rhombohedral ordered In$_{0.5}$Al$_{1.5}$O$_{3}$ in R3, #146 | GGA-PBE (remark: doubtful: it includes the strain energy of another functional's geometry) | formation energy -2.56 eV/atom
Sn2GeTe2Se4, sheet | PBE+D3(BJ) (remark: doubtful: it includes the strain energy of another functional's geometry) | formation energy -0.10 eV/atom
orthorhombic Ga$_{3}$P$_{2}$N in Cmc2$_{1}$, #36 | revPBE+D3(BJ) (remark: doubtful: it includes the strain energy of another functional's geometry) | formation energy -0.37 eV/atom
hexagonal Nb$_{2}$CO in P-62m, #189 | DFT-LDA | formation energy -1.35 eV/atom
rhombohedral ordered KCl$_{0.5}$Br$_{0.5}$ in R-3m, #166 | DFT-LDA | formation energy -2.05 eV/atom
orthorhombic ordered CdSe$_{0.5}$Te$_{0.5}$ in Pmn2$_{1}$, #31 | PBEsol+D3(BJ) | formation energy -0.34 eV/atom
tetragonal CdSrSi$_{3}$ in I4mm, #107 | PET-MAD-S 1.6 (machine-learned potential) | formation energy -0.06 eV/atom
monoclinic Rh$_{3}$LiNa$_{2}$O$_{6}$ in C2/m, #12 | r2SCAN meta-GGA | formation energy -1.36 eV/atom
monoclinic SnTiSe$_{4}$ in P2/m, #10 | DFT-LDA (remark: doubtful: it includes the strain energy of another functional's geometry) | formation energy -0.67 eV/atom
BNbO4 in I41/amd | GGA-PBEsol (remark: doubtful: it includes the strain energy of another functional's geometry) | formation energy -2.76 eV/atom
triclinic ordered Hf$_{0.25}$Zr$_{0.75}$O$_{2}$ in P1, #1 | GGA-PBEsol | formation energy -3.60 eV/atom
ScSbSeSTe, atomically thin sheet | PET-MAD-S 1.6 (machine-learned potential) | formation energy -0.96 eV/atom
In4Se3S in Pm | MACE-MPA-0+D3(BJ) (machine-learned potential) | formation energy -0.52 eV/atom
orthorhombic ordered Ga$_{0.25}$Al$_{0.75}$P$_{0.25}$Sb$_{0.75}$ in Amm2, #38 | PBE+D4 | formation energy -0.17 eV/atom
rhombohedral GeSb$_{2}$S$_{2}$Te$_{2}$ in R3m, #160 | PET-OMAD-S (machine-learned potential) (remark: doubtful: it includes the strain energy of another functional's geometry) | formation energy -0.13 eV/atom
orthorhombic VMoTe$_{4}$ in Pmma, #51 | DFT-LDA (remark: doubtful: it includes the strain energy of another functional's geometry) | formation energy -0.23 eV/atom
hexagonal VTa$_{2}$N$_{3}$ in P-6, #174 | r2SCAN meta-GGA | formation energy -1.27 eV/atom
IrNiSi2 in Pmn21 | DFT-LDA (remark: doubtful: it includes the strain energy of another functional's geometry) | formation energy -0.66 eV/atom
orthorhombic PbSe in Cmcm, #63 | GGA-PBE (remark: doubtful: it includes the strain energy of another functional's geometry) | formation energy -0.51 eV/atom; vs observed: PbSe (Fm-3m): formation enthalpy = -24.6 kcal/mol (298 K)
tetragonal Ti$_{5}$CN$_{4}$ in I4/m, #87 | MACE-MPA-0 (machine-learned potential) | formation energy -1.64 eV/atom
monoclinic Ni$_{2}$IrCoSi$_{4}$ in P2$_{1}$/m, #11 | GGA-PBEsol (remark: doubtful: it includes the strain energy of another functional's geometry) | formation energy -0.61 eV/atom
AgTaO3 in R-3c | DFT-LDA | formation energy -2.24 eV/atom
trigonal Zn$_{4}$Mg$_{2}$SSe$_{5}$ in P3m1, #156 | PET-OMAD-S (machine-learned potential) | formation energy -0.86 eV/atom
Ba3TiO5 in I4/mcm | DFT-LDA (remark: doubtful: it includes the strain energy of another functional's geometry) | formation energy -3.16 eV/atom
fluorite-type SrF$_{2}$ | GGA-PBEsol | formation energy -3.97 eV/atom; vs observed: formation enthalpy = -1216.3 kJ/mol (298 K)
rhombohedral AlGa$_{2}$ScO$_{6}$ in R3, #146 | GGA-PBE (remark: doubtful: it includes the strain energy of another functional's geometry) | formation energy -2.48 eV/atom
tetragonal MoTiC in I-4m2, #119 | GGA-PBEsol | formation energy -0.45 eV/atom
rhombohedral ordered In$_{0.4}$Al$_{0.6}$As in R3m, #160 | r2SCAN meta-GGA (remark: doubtful: it includes the strain energy of another functional's geometry) | formation energy -0.50 eV/atom
monoclinic ordered FeTe$_{1.5}$Se$_{0.5}$ in Pm, #6 | DFT-LDA | formation energy -0.19 eV/atom
tetragonal AlLaCaO$_{4}$ in I4mm, #107 | vdW-DF-C09 (remark: doubtful: it includes the strain energy of another functional's geometry) | formation energy -3.50 eV/atom
orthorhombic NbTa$_{2}$Ge$_{6}$ in C222, #21 | DFT-LDA (remark: doubtful: it includes the strain energy of another functional's geometry) | formation energy -0.35 eV/atom
monoclinic ordered Sn$_{0.5}$Ge$_{0.5}$O$_{2}$ in Pc, #7 | PBEsol+D3(BJ) (remark: doubtful: it includes the strain energy of another functional's geometry) | formation energy -1.50 eV/atom